cubic RbKNaSb (space group F-43m)
functional: r2SCAN+rVV10
incompressibility: 18 GPa

RbCd2Zn2Sb3 (space group P4mm)
functional: r2SCAN+rVV10
computed E_gap: 0.00 eV